First-principles data

Formula & Symmetry & Functional & Rigidity modulus [GPa] & E [GPa] \\
\hline
tetragonal W$_{2}$AlB$_{2}$ & I$\bar{4}$m2, #119 & DFT-r2SCAN & 174 & 433 \\
hexagonal PtCu & P$\bar{6}$m2, #187 & DFT-r2SCAN & 77 & 207 \\
RbBa3V2ReO12 & P-3m1 & DFT-r2SCAN & 14 & 39 \\
rhombohedral Ta$_{3}$V$_{4}$Sn$_{3}$C$_{5}$ & R3m, #160 & DFT-r2SCAN & 89 & 225 \\